According to the Boltzmann equation for a metal (on r2SCAN's electron-phonon coupling, with PBEsol's spin-orbit correction), Hf3C2N [P-3m1] (spin-orbit: if heavy) has an intrinsic (phonon-limited) resistivity ρ_e-ph at room temperature (r²SCAN plus SOC correction, if any) of 10.42 μΩ-cm, a phonon-limited resistivity at room temperature along the most conductive direction (r2SCAN, with any spin-orbit correction) of 8.92 μΩ-cm, a resistivity anisotropy ρ_max/ρ_min (r2SCAN, with any spin-orbit correction) of 1.76, an electron mean free path λ at room temperature (r2SCAN, with any SOC correction) of 16.0 nm, a τ_Drude (300 K, r2SCAN, SOC-corrected where applicable) of 15.8 fs and a line resistivity at 8 nm linewidth and 300 K (square cross-section, r2SCAN with any spin-orbit coupling correction) of 26.0 μΩ-cm. According to phonons alone in r2SCAN, at 300 K, Ti3GeO [Cmcm] (spin-orbit: if heavy) has an intrinsic (phonon-limited) resistivity ρ_e-ph at room temperature (r²SCAN plus SOC correction, if any) of 47.57 μΩ-cm and an electron mean free path λ at room temperature (r2SCAN, with any SOC correction) of 4.7 nm. At the phonons alone in r2SCAN, at 300 K level, ScTi2N3 [Immm] (spin-orbit: if heavy) shows an intrinsic (phonon-limited) resistivity ρ_e-ph at room temperature (r²SCAN plus SOC correction, if any) of 19.13 μΩ-cm and an electron mean free path λ at room temperature (r2SCAN, with any SOC correction) of 4.9 nm. According to phonons alone in r2SCAN, at 300 K, Sc2AsS [I4_1/amd] (spin-orbit: if heavy) has an intrinsic (phonon-limited) resistivity ρ_e-ph at room temperature (r²SCAN plus SOC correction, if any) of 18.95 μΩ-cm and an electron mean free path λ at room temperature (r2SCAN, with any SOC correction) of 7.8 nm. At the the Boltzmann equation for a metal (on r2SCAN's electron-phonon coupling, with PBEsol's spin-orbit correction) level, AlW2B2 [Cmmm] (spin-orbit: if heavy) shows an intrinsic (phonon-limited) resistivity ρ_e-ph at room temperature (r²SCAN plus SOC correction, if any) of 14.52 μΩ-cm, a phonon-limited resistivity at room temperature along the most conductive direction (r2SCAN, with any spin-orbit correction) of 7.21 μΩ-cm, a resistivity anisotropy ρ_max/ρ_min (r2SCAN, with any spin-orbit correction) of 5.94, an electron mean free path λ at room temperature (r2SCAN, with any SOC correction) of 8.9 nm, a Drude relaxation time at room temperature of 13.5 fs and a line resistivity at 8 nm linewidth and 300 K (square cross-section, r2SCAN with any spin-orbit coupling correction) of 12.6 μΩ-cm. According to the Boltzmann equation for a metal (on r2SCAN's electron-phonon coupling, with PBEsol's spin-orbit correction), Zr2GeTe [P6_3/mmc] (spin-orbit: if heavy) has an intrinsic (phonon-limited) resistivity ρ_e-ph at room temperature (r²SCAN plus SOC correction, if any) of 33.30 μΩ-cm, a ρ_el-ph (T = 300 K, lowest-resistivity direction) of 30.09 μΩ-cm, a resistivity anisotropy ρ_max/ρ_min of 1.41, an electron mean free path λ at room temperature (r2SCAN, with any SOC correction) of 13.0 nm, a τ_Drude (300 K, r2SCAN, SOC-corrected where applicable) of 26.1 fs and a line resistivity at 8 nm linewidth and 300 K (square cross-section, r2SCAN with any spin-orbit coupling correction) of 66.6 μΩ-cm. At the the Boltzmann equation for a metal (on r2SCAN's electron-phonon coupling, with PBEsol's spin-orbit correction) level, Ta3HfC2 [P-3m1] (spin-orbit: if heavy) shows an intrinsic (phonon-limited) resistivity ρ_e-ph at room temperature (r²SCAN plus SOC correction, if any) of 49.66 μΩ-cm, a phonon-limited resistivity at room temperature along the most conductive direction (r2SCAN, with any spin-orbit correction) of 41.63 μΩ-cm, a resistivity anisotropy ρ_max/ρ_min (r2SCAN, with any spin-orbit correction) of 1.94, an electron mean free path λ at room temperature (r2SCAN, with any SOC correction) of 4.1 nm, a Drude relaxation time at room temperature of 8.06 fs and a line resistivity at 8 nm linewidth and 300 K (square cross-section, r2SCAN with any spin-orbit coupling correction) of 57.2 μΩ-cm. At the the Boltzmann equation for a metal (on r2SCAN's electron-phonon coupling, with PBEsol's spin-orbit correction) level, Nb2HfC2 [R-3m] (spin-orbit: if heavy) shows an intrinsic (phonon-limited) resistivity ρ_e-ph at room temperature (r²SCAN plus SOC correction, if any) of 17.83 μΩ-cm, a ρ_el-ph (T = 300 K, lowest-resistivity direction) of 16.88 μΩ-cm, a resistivity anisotropy ρ_max/ρ_min of 1.19, an electron mean free path λ at room temperature (r2SCAN, with any SOC correction) of 13.3 nm, a τ_Drude (300 K, r2SCAN, SOC-corrected where applicable) of 21.1 fs and a line resistivity at 8 nm linewidth and 300 K (square cross-section, r2SCAN with any spin-orbit coupling correction) of 41.1 μΩ-cm. According to phonons alone in r2SCAN, at 300 K, Rh3Zr2Li [P4/mmm] (spin-orbit: if heavy) has an intrinsic (phonon-limited) resistivity ρ_e-ph at room temperature (r²SCAN plus SOC correction, if any) of 14.12 μΩ-cm and an electron mean free path λ at room temperature (r2SCAN, with any SOC correction) of 16.7 nm. At the phonons alone in r2SCAN, at 300 K level, BaCu2Ge [R-3m] (spin-orbit: if heavy) shows an intrinsic (phonon-limited) resistivity ρ_e-ph at room temperature (r²SCAN plus SOC correction, if any) of 35.35 μΩ-cm and an electron mean free path λ at room temperature (r2SCAN, with any SOC correction) of 5.5 nm. According to the Boltzmann equation for a metal (on r2SCAN's electron-phonon coupling, with PBEsol's spin-orbit correction), Y4HfN5 [C2/m] (spin-orbit: if heavy) has an intrinsic (phonon-limited) resistivity ρ_e-ph at room temperature (r²SCAN plus SOC correction, if any) of 17.67 μΩ-cm, a ρ_el-ph (T = 300 K, lowest-resistivity direction) of 15.97 μΩ-cm, a resistivity anisotropy ρ_max/ρ_min of 1.26, an electron mean free path λ at room temperature (r2SCAN, with any SOC correction) of 13.9 nm, a τ_Drude (300 K, r2SCAN, SOC-corrected where applicable) of 15.9 fs and a line resistivity at 8 nm linewidth and 300 K (square cross-section, r2SCAN with any spin-orbit coupling correction) of 41.9 μΩ-cm. According to phonons alone in r2SCAN, at 300 K, Pd4Li3 [I4/mmm] (spin-orbit: if heavy) has an intrinsic (phonon-limited) resistivity ρ_e-ph at room temperature (r²SCAN plus SOC correction, if any) of 5.31 μΩ-cm and an electron mean free path λ at room temperature (r2SCAN, with any SOC correction) of 26.0 nm.